{"formula": "CuAu3(100) on rhombohedral InSe(0001)", "xc": "r2SCAN+rVV10 with HSE06 band edges", "remark": "this method failed a lab check: a barrier's change between two metals on one substrate", "Schottky barrier to the conduction band [eV]": -0.10, "Schottky barrier to the valence band [eV]": 1.23}